parallel-stacked bilayer ZnI2 of CdI2 type with AbC–BcA layer sequence, stacking listed bottom to top, anions in uppercase; HSE06 on r2SCAN+rVV10 geometries (remark: not checked against measurements); theoretical band gap E_g 2.8 eV
BAs (space group F-43m), in uniaxial strain normal to (100), lateral lattice held; RPBE; tensile stress (true) at 36% extension 44.1 GPa; tensile stress (true) at 39% extension 42.6 GPa
a shorted capacitor of polar (Pca21) HfO2 (111) between Ru(0001) electrodes, 6 cation planes thick, hcp Ru strained to fit the film, abrupt single-domain model, polarization counted from cubic fluorite, with 1/2 N added for each outermost cation at its top interface, polarized toward the top interface; r2SCAN+rVV10 (remark: not checked against measurements); out-of-plane electric field in the film (negative when opposite to the polarization) 2.3 MV/cm
HfSiO4 (space group I41/amd), Cu on Hf's site, net spin 2 μB at charge -1 and 1 μB at charge -2; DD-r2SCAN (remark: such values missed their lab check); E_em^vert (e⁻ capture, initial q = -1) 5.19 eV; vertical photoionization energy for electron emission from charge state -2 7.66 eV; E_em^vert (h⁺ capture, initial q = -2) 0.92 eV; vertical photoionization energy for hole emission from charge state -1 3.40 eV
cubic copper (space group Fm-3m), cleavage along a (100) plane doped with P at Cu sites, phosphorus sheet concentration 3.92/nm², equivalent to 1 in every 4 primitive planar cells, neutral supercell, split at an interlayer distance of 1.79 Å and then relaxed, P on the exposed face; r2SCAN; P Bader charge -0.58 e; nearest P–Cu separation 2.492 angstrom; vertical position of P with respect to the outermost host atom (positive outward) -0.02 angstrom
Si3Ge:Sb (P-4m2, [Sb] = 1.9×10²⁰ cm⁻³, 1.56% of Ge sites), ordered-alloy model without spin-orbit coupling, periodic arrangement of neutral dopant atoms, undoped bulk r2SCAN cell dimensions; r2SCAN (remark: the same calculation in HSE06 missed its lab check); theoretical band gap change of the undoped host at the same electron concentration in a jellium background 0.001 eV
a Ga vacancy near the interface of Al2O3 on As-terminated In0.5Ga0.5As(001), 8.4 Å into the In0.5Ga0.5As from interface 2, the lower As-terminated (001) face of In0.5Ga0.5As against Al2O3, at a site bonded to 4 As; r2SCAN (remark: one site in one model; the defect moves or rebonds away from this site; not converged with the cell's size; the same calculation in HSE06 missed its lab check); effective correlation energy U_eff at charge state 0 -0.53 eV
layered hexagonal (held flat) AlN with Mg on 16.7% of the cation sites and Ti on 16.7% of the cation sites, clamped to the wurtzite phase's (0001) plane at +1% biaxial strain, one quasi-random Al32Mg8Ti8N48 cell; r2SCAN (remark: not checked against measurements); a lattice parameter 3.221 angstrom; unit-cell edge c 4.374 angstrom
H solute at the CSL-matched Cu(111)‖W(110) interface, A = 1.11 nm² per solute, coincidence lattice of 10:8 surface meshes, azimuthal rotation 5.3°, W strained by -0.3% and -2.3%; r2SCAN (remark: not checked against measurements; an idealized interface, with no sites tried inside the W); segregation energy at the most stable site, relative to an interstitial site in bulk Cu (negative = favorable segregation) -0.30 eV
amorphous In-Ga-O with In:Ga = 1:5, O atom (bonded to 3 Ga; 3.54 Å from the defect) at an O vacancy (charge +2; the missing O was bonded to 1 In and 2 Ga; nearest metals Ga at 1.7 Å, Ga at 2.3 Å, In at 2.5 Å, Ga at 3.0 Å and Ga at 3.2 Å); r2SCAN (remark: not checked against measurements; a learned potential made the glass; without the cell's charged background, about 0.2 eV higher per unit of positive charge; with the core hole its sign may differ); initial-state O 1s core-level binding energy shift relative to the O average in the defect-free film 0.46 eV; change in the atom's initial-state O 1s binding energy on introducing the defect 0.01 eV
bare tetragonal SrTiO3(001), TiO2-ended, ordered monolayer of the carboxylic acid C7H6O2 (R-COOH → RCOO* + H*, R = phenyl, H* on a surface anion), 4.95 molecules per nm², 3 per cell; optB88-vdW on rev-vdW-DF2 geometries (remark: not checked against measurements); ΔE_rxn per molecule (vs uncoated surface + gas, negative if favourable) -2.31 eV
hexagonal lanthana (space group P-3m1), complex formed by a silicon-for-lanthanum substitution and a native oxygen interstitial (Si_{La}–O_{i}), charge +2, spin 1/2, about Cs symmetry, nucleus: La with 7 O at 2.34 to 2.77 Å, 4.77 Å from the atom with the most spin; DD-PBE0 on HSE06 geometries; atomic spin population (Voronoi partitioning) 0.001 electrons
Al(CH3CH(CH2)CH3)I2 adsorbed on Al/Cu-terminated η2-CuAl(001) (axes b < c < a); rev-vdW-DF2 (remark: this method missed its lab check); adsorption energy ΔE_ads (exothermic negative) -2.47 eV; formation energy w.r.t. Al(s) + CH4(g) + HI(g) + H2(g) -1.87 eV
monoclinic zirconium dioxide (space group P21/c), platinum-for-zirconium substitution (Pt_{Zr}), spin-polarized, total moment 0 μB at charge state 0 and 1 μB at charge state -1; HSE06 + one-dimensional multiphonon theory (remark: one charge is never the lowest (negative U); the host also self-traps holes; other routes probably dominate; depends on where the coupling is taken; such values missed their lab check badly, and real capture can be far faster); direct multiphonon hole capture cross-section at 300 K, charge state -1 4.3e-21 cm²; direct multiphonon hole capture cross-section at 150 K, charge state -1 8.8e-22 cm²; direct multiphonon hole capture cross-section at 450 K, charge state -1 3.2e-20 cm²; nonradiative hole capture coefficient at 300 K, direct multiphonon emission, for a centre initially in charge state -1 2.8e-14 cm³/s; thermal activation energy of σ_p near 300 K, hole capture by the defect in charge state -1 0.11 eV
(2×1)-reconstructed Ge(100) carrying one H on every dimer atom and 3.1 adsorbed HCl/nm², cell area 1.28 nm²; r2SCAN+rVV10 (remark: a rebuilt layer, which a real surface needn't reach; from a provisional projection); mean ICOHP per Cl-Ge bond, added Cl with 1 Ge neighbors -6.19 eV; ICOBI bond index of the Cl–Ge bonds, averaged over added Cl with Ge coordination number 1 0.86
reaction Ni(EtCp)2(g) + 2 SiH3CH3(g) → NiSi2(s) + 2 cyclo[C(CHCH3)CHCHCHCH](g) + 3 H2(g) + 2 CH4(g); rev-vdW-DF2 (remark: this method missed its lab check, putting depositions too far uphill); E_elec(products) − E_elec(reactants) -0.49 eV; reaction free energy at 200 °C with each gas at 1 bar -3.03 eV; reaction free energy at 300 °C with each gas at 1 bar -3.50 eV; reaction free energy at 400 °C with each gas at 1 bar -3.98 eV
Si(GeH3)2(OH)-GeH3 + HF2⁻ + NH4⁺ in water, first intermediate of Si-Ge bond cleavage (cluster model of SiGe), 3 further explicit waters, etchant at 1 mol/L, its parts already together, associative path; at this point: adduct; ωB97M-V/SMD//B3LYP-D4; bond order (Wiberg) of the Si–Ge linkage to the departing fragment 0.70; q_IAO(central Si) 0.92 e; IAO charge on the leaving Ge -0.05 e; Wiberg bond order of the new Si–F bond 0.37
β-Ga2O3 (space group C2/m), N on O's site next to Sn on Ga's site, charge +1, spin 1/2, on the Ga site with 6 O at a mean 2.00 Å and the O site with 3 Ga at a mean 1.87 Å, about Cs symmetry, nucleus: O with 3 Ga at 1.82 to 1.95 Å, 2.93 Å from the atom with the most spin, mean of 2 alike; r2SCAN on HSE06 geometries; ¹⁷O C_Q 5.08 MHz; atomic spin population (Voronoi partitioning) 0.013 electrons
an extra Ir atom in hydrogenated amorphous carbon (a-C:H) with 36% H, charge -1, mean over cells' lowest sites; r2SCAN (remark: the glass is a bond-switching model; charge or spin leaves the guest in some cells); net Bader charge of Ir 0.41 e; total spin moment M_tot 0.0 μ_B
uncovered (-111) face of HfO2 in the monoclinic phase, one impact of a neutral 25 eV Ar atom, incident 75° off normal, on a line 1.67 Å from Hf 0.9 Å below the top and 1.94 Å from O 0.4 Å below the top, slab at 0 K, depth measured down from the highest host atom, negative above it; r2SCAN molecular dynamics (remark: one trajectory, not a mean); nearest-neighbor distance d_NN of the projectile at 1.2 fs 3.78 angstrom; nearest-neighbor distance d_NN of the projectile at 7.1 fs 3.71 angstrom; nearest-neighbor distance d_NN of the projectile at 13 fs 3.43 angstrom; nearest-neighbor distance d_NN of the projectile at 18.9 fs 3.10 angstrom; nearest-neighbor distance d_NN of the projectile at 24.8 fs 2.89 angstrom; nearest-neighbor distance d_NN of the projectile at 30.7 fs 2.82 angstrom
orthorhombic zirconium disilicide (space group Cmcm), isolated [001] wire in vacuum, 1.32 nm in diameter,, periodic Zr10Si20 cell of 30 atoms, current parallel to the wire, at 300 K; RPBE on rescaled r2SCAN geometries (remark: not checked against measurements); Sharvin conductance at a Fermi-level offset of -0.2 eV 4.77 G₀; Sharvin conductance at a Fermi-level offset of -0.1 eV 4.07 G₀; Sharvin conductance at a Fermi-level offset of +0.1 eV 5.68 G₀; Sharvin conductance at a Fermi-level offset of +0.2 eV 7.51 G₀
amorphous Al2O3 layer on beta-Ga2O3(-201), Al atom (bonded to 4 O at 1.73 to 1.78 Å; 2.2 Å from the defect's centre; 2.9 Å into the amorphous Al2O3 from the interface) at an O vacancy (charge +2; 1.0 Å into the amorphous Al2O3 from the interface) in a stack; r2SCAN ΔSCF on HSE06 geometries (remark: atoms' shifts narrowly missed their lab check; one small model of the interface; the glass has partly ordered; the frozen core made Al's shifts 12% off in test molecules); XPS binding-energy shift of Al 2p from the same atom's defect-free value 1.07 eV
Cl at the Σ3 (111)[1-10] STGB of W (bcc), interstitial, 2.87 solute atoms/nm²; r2SCAN (remark: the solute changed the boundary's structure); nearest-neighbour Cl–W spacing (minimum) 2.33 angstrom; Cl solute Bader net charge -0.98 e; expansion normal to the boundary relative to the clean boundary 0.30 angstrom
a-SiO2 with a low mass density, one NO molecule, most favorable site in one cell, center to nearest glass atom 3.03 Å before insertion, shortest contact after insertion 2.90 Å for N–O; r2SCAN on r2SCAN+rVV10 geometries (remark: not checked against measurements; the glass is a bond-switching model; the search can miss sites where the gas takes an electron or reacts); insertion energy (from the gas phase, negative when bound) -0.12 eV
Si(100)-2×1 surface saturated with H–Si–Si–OH dimers, all oriented the same way within a row, Cl atom (in Cl2Si; bonded to Si; one of 2 alike) of reacted SiCl2 (turned into Cl2HOSi (with OH from the slab, on Si)), coverage 0.85 × 10¹⁴ cm⁻²; PBEsol ΔSCF on r2SCAN+rVV10 geometries (remark: not checked against measurements; the surface is metastable, as it has a lower form; other products may be lower); E_B(Cl 2p3/2) − E_B(Cl 2p3/2, Cl bonded to Si in SiCl2 gas) -2.05 eV
Ni2Al3 (space group P-3m1), Pd on Ni's site; RPBE on r2SCAN geometries (remark: not checked against measurements); heat of solution of palladium (references: bulk Pd and bulk Ni) -0.20 eV
neutral Si–O bond hydrolysis in Si(OSiH3)F2–OSiH3 (SiO2 cluster model) in water, no further explicit waters, etchant at 1 mol/L, an alternative to the lowest path found, associative path; r2SCAN-D4/SMD//B3LYP-D4 (remark: this method missed its lab check); Gibbs free energy barrier at 25 °C (largest rise from the reactants or any preceding minimum) 117.6 kJ/mol
α-Ga2O3 (R-3c) containing 1.3×10²¹ cm⁻³ substitutional Cl on O sites (2.08% site fraction), neutral dopants arranged periodically, fixed undoped r2SCAN cell, without spin-orbit interaction; r2SCAN (remark: not checked against measurements); penetration of the Fermi level into the rigid conduction band of the undoped host filled with as many electrons 1.280 eV; Fermi-level DOS of the undoped crystal in the rigid-band approximation (RBA) at the same electron density n 2e+21 per eV per cm³
Pd_Ti in a-Ti42Si8N50, averaged over sites; r2SCAN (remark: not checked against measurements; a learned potential made the glass); formation energy of the substitutional atom, bulk Pd and Ti references 2.59 eV
gas-phase dissociative electron attachment e⁻ + GeCl2(OiPr) → GeCl(OiPr)⁻ + Cl; CCSD(T)//ωB97X-D3(BJ) (remark: not checked against measurements); thermochemical threshold E_th(0 K) 0.99 eV
amorphous In-Zn-O with In:Zn = 1:1, O atom (bonded to 3 In and 1 Zn; 3.69 Å from the defect) at interstitial H (charge -1; as a hydroxyl; nearest metals Zn at 2.5 Å, In at 2.6 Å, In at 2.8 Å, Zn at 2.8 Å and In at 3.5 Å); LAK on r2SCAN geometries (remark: such values missed their lab check; a learned potential made the glass; it may ionize in a larger cell; metals trap two of the electrons, and in HSE06 such forms are almost never as stable as charge +1; includes a lasting rearrangement of the glass); ¹⁷O C_Q 2.70 MHz
Ir(CH2CHCH2)(CO)3* + H* → Ir(CO)3* + CH3CHCH2* on Ir(100); rev-vdW-DF2 (remark: this method puts whole depositions too far uphill); ΔE of reaction with adsorbates at infinite separation 0.06 eV